DFT results

Within ωB97M-V/C-PCM//B3LYP-D4, the aqueous cleavage of the Ge-Ge bond of Ge(GeH3)(OH)2-GeH3 (a cluster model of germanium) by F⁻ with NH4⁺ (3 further explicit waters, etchant at 1 mol/L, its parts already together, associative path) (remark: this method missed its lab check) is found to have a relative Gibbs energy of the pre-reactive complex (25 °C, separated reactants as zero) of 14.2 kJ/mol, a relative Gibbs energy of TS1 (Ge-F formation, 25 °C, separated reactants taken as zero) of 44.2 kJ/mol, a Gibbs energy change from the separated reactants to the first intermediate (adduct) at 25 °C of 28.4 kJ/mol, a ΔG(TS2, Ge–Ge cleavage) vs. separated reactants at 25 °C of 93.9 kJ/mol, a ΔG of the second intermediate vs. separated reactants (bond broken, new group bound to the center, 25 °C) of 95.3 kJ/mol and a Gibbs free energy of TS3 (H transfer) relative to the separated reactants at 25 °C of 112.5 kJ/mol.
Within DFT (r2SCAN), interstitial H in amorphous Ga-Zn-O with an Ga/Zn atomic ratio of 2/1 (-1 charge, hydroxyl H on an O linked to Ga at 1.85, 1.97 Å, next O at 1.91 Å from H) (remark: a learned potential made the glass; this method's wavenumbers just missed their lab check) is found to have an O-H stretching mode frequency (harmonic) of 3366 1/cm, a r(O–H) of 0.984 Å and a net Bader charge of H of 0.64 e.
Within ωB97X-D3(BJ), gaseous SiF4(thf)⁻ (doublet, in loosely held pieces, anion of: tetrafluoro(tetrahydrofuran)silicon) (remark: the ion is at best metastable) is found to have a Si partial atomic charge (Hirshfeld) of 0.23 e, a Hirshfeld q_min(F) of -0.31 e, a most positive Hirshfeld charge on a single F atom of -0.26 e, a Hirshfeld spin on Si of 0.71, a lowest Hirshfeld spin population on a single F atom of 0.03 and a maximum Hirshfeld net spin (α − β) at any one fluorine centre of 0.11.
C on N's site next to a vacancy of N in Si2N2O (Cmc21) (charge +3, spin 1/2, about C1 symmetry, nucleus: Si with 1 O at 1.61 Å, 2 N at 1.71 to 1.72 Å and 1 C at 1.81 Å, 1.81 Å from the atom with the most spin) was studied in hybrid DFT (HSE06) (remark: the isotropic part lacks core polarization), where its smallest-magnitude principal value of the ²⁹Si hyperfine tensor equals 28.2 MHz, its middle principal silicon-29 HFC value by magnitude equals 30.2 MHz and its ²⁹Si HF tensor principal value Aii (largest in magnitude) equals 32.0 MHz.
Within DD-RSH-CAM, an Ar_i center in cubic yttrium oxide (Ia-3) (remark: the carriers may be the host's own; a lower state may be missing; the guest may have taken a host atom's site; the host's gap may be too wide; this method missed its lab check) is found to have a (0/2+) thermodynamic transition level above the valence band edge of 2.14 eV and a (0/2+) thermodynamic transition level below the conduction band edge of 4.94 eV.
Within rev-vdW-DF2, cyclo[CCHCHCHCHCH] adsorbed on Rh(111) is found to have a Bader charge on the adsorbate (net) of -0.24 e, a ΔΦ_ads at an area of 1.01 nm² per adsorbate of -0.92 eV and a highest harmonic vibrational frequency of the adsorbate of 3054 1/cm.
Within PBEsol ΔSCF on HSE06 geometries, a Ge atom (bonded to 4 Si at 2.36 to 2.42 Å; 1.7 Å into the Si0.75Ge0.25 from the Si0.75Ge0.25/SiO2 interface at the channel's lower face) in a stack of HfO2/SiO2 on strained Si0.75Ge0.25(001) with the in-plane lattice constant of Si (remark: atoms' shifts narrowly missed their lab check; one small model of the interface; the alloy is an ordered stand-in) is found to have a Ge 2p core-level shift with respect to the mean binding energy in the Si0.75Ge0.25 interior of 0.01 eV, an initial-state Ge 2p CLS (vs. Si0.75Ge0.25 interior average) of -0.08 eV and a final-state contribution to the Ge 2p core-level shift relative to the mean line inside the Si0.75Ge0.25 of 0.09 eV.
The reaction Ca* + 2 F* + CH3COOH(g) → Ca vacancy + CaF(CH3COO)(g) + HF(g) at a top Ca atom (originally bonded to 7 F) on (111)-oriented CaF2 surface (simulation cell with a 1.52 nm² cross-section parallel to the surface) was studied in ωB97M-V//r2SCAN+rVV10 (remark: r2SCAN+rVV10 missed its lab check on which materials etch), where its overall reaction energy, normalized per atom removed equals 6.21 eV.